DFT results

With HSE06@PBE, we obtain for Ba₃Si₆N₂O₁₂ (P3̄, No. 147) a calculated direct band gap of 6.582 eV. With HSE06@PBE, we obtain for Sr₃MgPtO₆ (R3̄c, No. 167) (under uniaxial strain of -2.4% in the [11̄00] direction) a calculated direct band gap of 4.277 eV. Calculations on LiAlO₂ (P3m1, No. 156) with r²SCAN yield a calculated direct band gap of 2.757 eV. With HSE06@PBE, we obtain for LaGaO₃ (Pm3̄m, No. 221) a calculated direct band gap of 5.273 eV. As measured, LaGaO3 (orthorhombic perovskite, Pnma) has a band gap of 4.4 eV. With HSE06@PBE, we obtain for RbNaHI (P4mm, No. 99) (under uniaxial strain of -1% in the [001] direction) a calculated direct band gap of 4.594 eV. Calculations on ScGa₂Y₃N₆ (Cm, No. 8) with LDA yield a calculated direct band gap of 1.780 eV. Calculations on an atomically thin sheet of Al₂SeS with HSE06@PBE yield a calculated direct band gap of 3.523 eV. Calculations on Na₂GaAlO₄ (P3̄m1, No. 164) (lattice fixed to that of Cu₂GaAlO₄) with PBEsol yield a calculated direct band gap of 2.264 eV. Calculations on LiCaInF₆ (P3̄1c, No. 163) (lattice fixed to that of LiCaGaF₆) with PBE0@PBE yield a calculated direct band gap of 8.776 eV. Calculations on Sr₂ZrHfO₆ (Amm2, No. 38) (at a pressure of 2 GPa) with HSE06@PBE yield a calculated direct band gap of 5.741 eV. Calculations on Sn₂S₃Se (Imm2, No. 44) (+0.75% (001) biaxial strain) with HSE06@PBE yield a calculated direct band gap of 1.518 eV. With PBE, we obtain for MgCdS₂ (P3m1, No. 156) (under uniaxial strain of +1% in the [11̄00] direction, other dimensions fixed) a calculated direct band gap of 1.876 eV. Calculations on RbMgF₃ (Pm3̄m, No. 221) (lattice fixed to that of CsMgF₃) with GW (G₀W₀@PBE) yield a calculated direct band gap of 10.34 eV. With PBE, we obtain for CaMg3O8 (R-3) a calculated direct band gap of 3.255 eV. Calculations on ZrSSe (P2/m, No. 10) (lattice fixed to that of SnSSe) with r²SCAN+D3(BJ) yield a calculated direct band gap of 1.020 eV. Calculations on Mo₄SSe₇ (Pm, No. 6) (+0.75% (001) biaxial strain) with LDA yield a calculated direct band gap of 1.121 eV.